crystal, space group, case, theory, remark, result, experiment
monoclinic Cd3FeCu2O6, #12, -, DFT-PBEsol, -, density 7.452 g/cm³; mean distance to the nearest neighbour 2.023 Å; lattice constant a 8.208 Å; lattice constant b 5.420 Å; lattice constant c 6.292 Å; β of the conventional cell 101.2 °, -
orthorhombic ScGeNO2, #74, -, DFT-HSE06, -, density 5.468 g/cm³; mean distance to the nearest neighbour 1.947 Å; lattice constant a 5.187 Å; lattice constant b 7.346 Å; lattice constant c 5.215 Å; mean distance from the Sc site to its 11 nearest neighbours 2.582 Å, -
Rb3NaLiI5, Imm2, -, DFT-HSE06, -, density 3.729 g/cm³; mean distance to the nearest neighbour 3.306 Å; lattice constant a 4.605 Å; lattice constant b 6.313 Å; lattice constant c 28.21 Å; mean distance from Li to its 5 nearest neighbours 2.990 Å, -
hexagonal MoPt3, #194, -, DFT-r2SCAN, -, density 18.55 g/cm³; mean distance to the nearest neighbour 2.707 Å; lattice constant a 5.527 Å; lattice constant c 4.610 Å; mean distance from Pt to its 12 nearest neighbours 2.788 Å, -
CdAlF6, R-3, -, DFT-r2SCAN, doubtful, density 4.223 g/cm³; lattice constant a 5.005 Å; lattice constant c 13.78 Å, -
tetragonal Ag2MnPbSe4, #121, -, DFT-r2SCAN, -, density 5.954 g/cm³; mean distance to the nearest neighbour 2.550 Å; lattice constant a 6.005 Å; lattice constant c 12.28 Å; mean distance from the Se site to its 4 nearest neighbours 2.624 Å, -
tetragonal In2B2AsSb3, #115, -, DFT-r2SCAN, -, density 5.883 g/cm³; mean distance to the nearest neighbour 2.452 Å; lattice constant a 4.032 Å; lattice constant c 12.00 Å; mean distance from the B site to its 4 nearest neighbours 2.367 Å, -
rhombohedral BaPbO3, #160, -, DFT-PBEsol, -, density 8.287 g/cm³; mean distance to the nearest neighbour 2.314 Å; lattice constant a 6.060 Å; lattice constant c 7.420 Å; mean distance from the Pb site to its 6 nearest neighbours 2.142 Å, BaPbO3 (perovskite type): density 8.352 g/cm³ (X-ray cell volume)
TaCo2Al, Fm-3m, -0.75% biaxial strain in the (001) plane, DFT-r2SCAN, -, density 10.51 g/cm³; mean distance to the nearest neighbour 2.557 Å; shortest distance from Ta to its first shell of neighbours 2.557 Å; longest distance from Ta to its first shell of neighbours 2.557 Å; strain normal to the (001) plane 0.721 %, -
LaZn3Ge, I4mm, -, DFT-PBEsol, -, density 7.238 g/cm³; mean distance to the nearest neighbour 2.618 Å; lattice constant a 4.187 Å; lattice constant c 10.67 Å; mean distance from the Zn site to its 5 nearest neighbours 2.577 Å, -
La4Lu2O9, P-3m1, -, DFT-HSE06, -, density 7.663 g/cm³; mean distance to the nearest neighbour 2.341 Å; lattice constant a 3.815 Å; lattice constant c 18.05 Å; mean distance from the Lu site to its 4 nearest neighbours 2.240 Å, -
tetragonal Zr3Pt4As4, #121, -, DFT-r2SCAN, -, density 9.815 g/cm³; mean distance to the nearest neighbour 2.627 Å; lattice constant a 6.163 Å; lattice constant c 12.06 Å; mean distance from the As site to its first shell of neighbours 2.784 Å, -
trigonal RhNi2Al3, #164, -, DFT-r2SCAN, -, density 6.755 g/cm³; mean distance to the nearest neighbour 2.505 Å; lattice constant a 4.112 Å; lattice constant c 5.056 Å; mean distance from the Rh site to its 8 nearest neighbours 2.534 Å, -
hexagonal PbAl2O4, #182, -, DFT-HSE06, -, density 5.438 g/cm³; mean distance to the nearest neighbour 1.889 Å; lattice constant a 5.122 Å; lattice constant c 8.742 Å; mean distance from the Pb site to its 9 nearest neighbours 2.851 Å, PbAl2O4 (P21): density 5640 kg/m³
tetragonal Sc2GeSi2, #127, -, DFT-r2SCAN, -, density 4.068 g/cm³; mean distance to the nearest neighbour 2.563 Å; lattice constant a 6.749 Å; lattice constant c 3.920 Å; mean distance from the Ge site to its 4 nearest neighbours 2.680 Å, -
GaSbTeO6, P312, -, DFT-HSE06, -, density 4.894 g/cm³; mean distance to the nearest neighbour 2.030 Å; lattice constant a 5.241 Å; mean distance from the Ga site to its 6 nearest neighbours 2.741 Å, -